Calculated properties

With r²SCAN+D3(BJ)-ATM, we obtain for rhombohedral La2MgSiO6 [R-3] (remark: doubtful: it includes the strain energy of another functional's geometry) a heat of formation of -3.50 eV atom⁻¹. Calculations on trigonal In3AuCo [P3m1] with DFT (r2SCAN) yield a ρλ along the c-axis of 32.27 10⁻¹⁶ Ω m². Calculations on orthorhombic Al3GaN3P [Amm2] (at 10 GPa) with DFT-PBEsol yield a calculated band gap of 0.00 eV. Calculations on trigonal SnSi7 [P3m1] (-2.4% uniaxial strain along [1-100]) with SCAN yield an average DOS within approximately ±0.2 eV of the Fermi level of 0.061 states/eV per atom. With DFT (r2SCAN), we obtain for TiMo2Si2C5 [R3m] (+1% biaxial strain in the (0001) plane) a lowest zone-centre optic mode frequency (negative when imaginary) of 65.24 cm⁻¹. With PET-OMAD-S (machine-learned potential), we obtain for double perovskite La2MgGeO6 (at 5 GPa) a volume per atom of 11.5 Å3/atom. With hybrid DFT (HSE06), we obtain for rhombohedral Hg3CdMgS5 [R3m] (-1.5% biaxial strain in the (10-10) plane) a calculated band gap of 1.10 eV. Calculations on tetragonal Ga5P2As2Sb [I-4m2] with PET-OMat-S (machine-learned potential) yield a volume per atom of 23.8 Å3/atom.